Computed values

initially bare β-Si3N4(10-10), then modified (2 N replaced by 3 O: 6.0 per nm²), recoil ejection of SiO from the surface, kick along the outward normal to the group SiO as a whole with ligands that it shared with its neighbours, which has 3 Si-O and 1 O-Si bonds to the surface and whose Si lies 2.42 Å below the highest atom, 1.32 nm² cell at 0 K, one trajectory after a recoil of 29.02 eV by r2SCAN molecular dynamics -> sum of the sphere-projected local magnetic moments on the SiO at 4.86 fs 0.00 μB, sum of the sphere-projected local magnetic moments on the SiO at 9.9 fs 0.00 μB, sum of the sphere-projected local magnetic moments on the SiO at 14.97 fs 0.08 μB, sum of the sphere-projected local magnetic moments on the SiO at 21.01 fs 0.15 μB, sum of the sphere-projected local magnetic moments on the SiO at 28.79 fs 0.27 μB, sum of the sphere-projected local magnetic moments on the SiO at 37.04 fs 0.38 μB